First-principles data

Compound, Symmetry, Case, Functional, Remark, Calculated E_g [eV], measured
Rh4CoSi2, R-3m, spins 120° spiral, HSE, -, 0.0, -
monoclinic B6P5As, Cm, "[001], [010] shear strain component = +1.12%", GW (G0W0 from HSE06), -, 2.0, -
rhombohedral Ni3Co3Ru, R3m, under biaxial strain of +2.25% in the (0001) plane, r²SCAN, -, 0.0, -
monoclinic CoRu4WMo2, C2/m, external pressure of 2.5 GPa, OFR2, -, 0.0, -
triclinic C6H10Cl4N4Pd, P-1, external pressure of 1.5 GPa, optB88-vdW, -, 1.8, -
Pd5ZnSb, P4/mmm, -, BEEF-vdW, -, 0.0, -
rhombohedral CsBrF6, R-3m, -, HSE, -, 5.1, -
hexagonal ZnSe, P63mc, -, DFT-LDA, -, 1.2, "ZnSe (zincblende, F-43m): band gap = 2.7 eV (298 K)"
C6H9FO4, P212121, -, HSE06+D3(BJ), -, 6.0, -
tetragonal Sr3AsClBr2, P4/mmm, under biaxial strain of +1% in the (001) plane, LC-ωPBE, -, 7.1, -
tetragonal Mn3Hf5, P4/mmm, -, r²SCAN, -, 0.0, -
monoclinic Ta2Cd2O7, C2/m, -, M05-2X, -, 7.9, Ta2Cd2O7 (Fd-3m): band gap = 3.35 eV
monoclinic GaCrInF6, C2, -, HSE, doubtful: two programs disagree under PBEsol, 3.6, -
rhombohedral AlBiBr6, R-3, -, DD-r2SCANH, -, 3.7, -
monoclinic In2K2S3Te, C2, -, HSE, -, 2.8, -
orthorhombic Ni7FeB4, Cmm2, -, AM05, -, 0.0, -
orthorhombic HfCaSe3, Amm2, -, SCAN0, -, 1.6, -
Cs5AuO2Te, P4/mmm, +0.75% uniaxial strain along [001], revTPSS, -, 1.4, -
trigonal Cu2CdBaP2, P-3m1, same cell size and shape as BaMgCu2P2, HSE, -, 0.0, -
monoclinic As4Te3S3, Cm, -, HSE06+D3(BJ), -, 1.2, -
tetragonal Cu2NiIr3, P4mm, -, TPSS, -, 0.0, -
cubic AlYLaMg, F-43m, -, HSE03, -, 0.0, -
tetragonal Sr4PBiS, I4mm, external pressure of 1 GPa, HSE, -, 1.1, -
monoclinic AuAg2K3As2, P2/c, -, HSE, -, 1.7, -
cubic W2MoTa, Fm-3m, -, HSEsol, -, 0.0, -
rhombohedral Zn2Be2STe3, R3m, -, DFT-LDA, -, 0.6, -
tetragonal CdRb2GeSe4, I-4, "I-4 ordering, 33% unlike pairs", PBEsol0, -, 2.1, -
monoclinic Cd4CaSr3O8, Pm, -, GGA-PBEsol, -, 0.7, -
monoclinic AuAgK2S2, C2/m, -, DSH, -, 3.8, -
Li2HgSiSe3Te, Cm, -, HSE, -, 1.8, -
trigonal Ta3Si5C8, P3m1, -, GGA-PBEsol, -, 0.0, -
rhombohedral CoSr2Ge, R3m, same cell size and shape as Sr2IrGe, HSE, -, 0.0, -